MoPt3Pd3 (P63/m, #176), (0001) surface plane, film thickness 6.7 Å
functional: r2SCAN+rVV10
density of states within about 0.2 eV of the Fermi level: 0.723 states/eV per atom